Computed values

TiRhIr (Pnma) by r2SCAN -> density 13.20 g/cm³, energy above competing phases 55 meV/atom, cohesive energy 6.52 eV/atom, states at Fermi level 0.65 per eV per atom
RuReO$_{4}$ (P2$_{1}$) by r2SCAN -> calculated band gap 0.00 eV
SrNiOsO6 (P312) by r2SCAN+U -> volume 13.6 Å³/atom
Ag3Co2F7 (Imm2) by r2SCAN+U -> largest atomic moment 2.60 μB, magnetisation 0.00 T, lead of parallel spins over the best other order -11 meV per magnetic atom
rubidium tetrafluoromanganate(II) (I-42m) by r2SCAN+U -> energy of formation -2.83 eV/atom
LiTl2O2F3 (P-3m1) by HSE06 -> calculated band gap 1.66 eV
copper(I) bromide-IV by HSE06 -> calculated least direct gap 2.48 eV; vs measured: CuBr (cubic (Td), F-43m): band gap 3.08 eV (single crystal, direct)
Li2ErYTe4 (R-3m) by r2SCAN+rVV10 (remark: 4f moments left out) -> net moment 0.00 μB/atom